Within r2SCAN+rVV10, Mo2Sb3P2 (space group P3m1) is found to have a mass per unit volume of 7.04 g/cc, a signed distance to the hull of all other phases (positive above) of 149 meV atom⁻¹, a cohesive energy per atom of 4.19 eV/atom and a DOS(EF) of 0.38 per eV per atom. Within r2SCAN+U, La3Mn2Os3O14 (space group No. 5) is found to have a mass per unit volume of 7.73 g/cc and a signed distance to the hull of all other phases (positive above) of 13 meV atom⁻¹. BiSnSbO6 (space group No. 149) was studied in DFT-r2SCAN, where its mass per unit volume equals 7.34 g/cc, its signed distance to the hull of all other phases (positive above) equals 30 meV atom⁻¹ and its cohesive energy per atom equals 4.40 eV/atom. Within r2SCAN+rVV10, Ni4Bi2S (space group No. 63) is found to have a mass per unit volume of 10.19 g/cc, a signed distance to the hull of all other phases (positive above) of 110 meV atom⁻¹, a cohesive energy per atom of 4.04 eV/atom and a DOS(EF) of 0.54 per eV per atom.